First-principles data

1. cubic Y2O3 (Ia-3), F on O's site next to Ge on Y's site, charge -1, spin 1/2, on the Y site with 6 O at a mean 2.28 Å, about C1 symmetry: DFT-HSE06 spin population summed over all F atoms 0.00 electrons, spin population summed over all Ge atoms 0.54 electrons, spin population summed over all O atoms 0.29 electrons, spin population summed over all Y atoms 0.17 electrons
2. GaN, Ge–F defect pair (Ge_Ga–F_i), spin-1/2 center with charge +1 and roughly C1 symmetry: DFT-HSE06 (remark: this charge is never the stable one) spin population summed over all F atoms 0.07 electrons, spin population summed over all Ga atoms -0.01 electrons, spin population summed over all Ge atoms 0.00 electrons, spin population summed over all N atoms 0.94 electrons
3. ZrSiO4 (I41/amd), F–Y defect pair (F_O–Y_Zr), spin-1/2 center with charge +1 and roughly C1 symmetry: DFT-HSE06 spin population summed over all F atoms 0.00 electrons, spin population summed over all O atoms 1.03 electrons, spin population summed over all Si atoms -0.01 electrons, spin population summed over all Y atoms 0.00 electrons, spin population summed over all Zr atoms -0.02 electrons
4. monoclinic HfO2, F–Ti defect pair (F_O–Ti_Hf), Q = -1, S = 1, O site, CN 3, avg. d(O–Hf) = 2.08 Å, ~C1: PBEsol on HSE06 geometries spin population summed over all F atoms 0.04 electrons, spin population summed over all Hf atoms 0.22 electrons, spin population summed over all O atoms 0.30 electrons, spin population summed over all Ti atoms 1.44 electrons
5. beta-Ga2O3, F–Fe defect pair (F_O–Fe_Ga), charge 0, spin 2, on the O site with 3 Ga at a mean 1.91 Å and the Ga site with 6 O at a mean 2.00 Å, about C1 symmetry: PBEsol on HSE06 geometries spin population summed over all F atoms 0.04 electrons, spin population summed over all Fe atoms 3.64 electrons, spin population summed over all Ga atoms -0.01 electrons, spin population summed over all O atoms 0.34 electrons
6. hexagonal La2O3 (P-3m1), F–Zr defect pair (F_O–Zr_La), defect charge -1, S = 1/2, O position (6 × La, d_avg = 2.73 Å), ~C1 point symmetry: PBEsol on HSE06 geometries (remark: the cell is far too small for this state) spin population summed over all F atoms 0.00 electrons, spin population summed over all La atoms 0.58 electrons, spin population summed over all O atoms 0.41 electrons, spin population summed over all Zr atoms 0.01 electrons
7. MgO, F–Sc defect pair (F_O–Sc_Mg), net charge +1, spin state S = 1/2, defect symmetry ~C2v: r2SCAN on HSE06 geometries spin population summed over all F atoms 0.04 electrons, spin population summed over all Mg atoms 0.06 electrons, spin population summed over all O atoms 0.15 electrons, spin population summed over all Sc atoms 0.74 electrons